Calculated properties

Calculations on the reaction CH2* → CH* + H* on Si-terminated TiSi(210) (axes b < c < a) with r²SCAN+rVV10//rev-vdW-DF2 (remark: the same calculation in rev-vdW-DF2 missed its lab check) yield an activation energy from the adsorbed reactant of 1.03 eV. Calculations on CH2CH(CH2)O* dissociation to CH2CHCH2* + O* at the (111) surface of iridium with RPBE//rev-vdW-DF2 yield an activation energy from the adsorbed reactant of 1.23 eV. With rev-vdW-DF2, we obtain for CH2C(CH2)CH2O* dissociation to CH2C(CH2)CHO* + H* at the (0001) surface of ruthenium (remark: this method missed its lab check) an activation energy from the adsorbed reactant of 0.43 eV. With RPBE//rev-vdW-DF2, we obtain for the splitting of the adsorbed amidinate complex Al(CH3CH(CH2)CH3)(Me-amd) into Al(Me-amd) and CH3CH(CH2)CH3 adsorbates on IrAl(110) terminated by aluminum and iridium (Me-amd: N,N'-dimethylacetamidinate) an activation energy from the adsorbed reactant of 0.80 eV.